Computed values

## clean NiSi(010) slab (Miller indices referred to the Pnma cell with b shortest), surface Ni atom (bonded to 4 Si, and to Cl of the adsorbate; 0.2 Å above the adsorbate-free surface's top heavy atom) beside reacted TaCl5 (split into Cl3Ta (on Ni and Si) and 2 × Cl (on Si)), surface coverage 0.89 nm⁻²
r²SCAN+rVV10 results
remark: the thin slab distorts; the surface is metastable, as it has a lower form; other products may be lower
shortest Ni–Si bond: 2.26 Å
longest Ni–Si bond length: 2.37 Å
length of the Ni-Cl bond to the adsorbed species: 2.40 Å